When the gas-phase dissociative ionization e⁻ + Hf(OMe)4(py) → Hf(OMe)4⁺ + pyridine + 2 e⁻ (py: pyridine) is calculated with ωB97M-V//ωB97X-D3(BJ) (remark: not checked against measurements), the thermochemical threshold at 0 K is 9.80 eV. When the gas-phase ion-pair formation e⁻ + Cu(NMe2)2 → Cu(NMe2)⁻ + NMe2⁺ (rearranged) + e⁻ is calculated with r2SCAN-D4//ωB97X-D3(BJ) (remark: not checked against measurements), the thermochemical threshold at 0 K is 8.02 eV. We ran r2SCAN-D4//ωB97X-D3(BJ) on the gas-phase ion-pair formation e⁻ + Zr(NCO)(NMe2)3 → Zr(NMe2)3⁺ + NCO⁻ + e⁻ (remark: not checked against measurements) and found that its thermochemical threshold at 0 K is 7.10 eV. We ran r2SCAN-D4//ωB97X-D3(BJ) on the gas-phase dissociative electron attachment e⁻ + AsMe2(NEt2) → AsMe2 + NEt2⁻ (remark: not checked against measurements) and found that its thermochemical threshold at 0 K is 1.49 eV.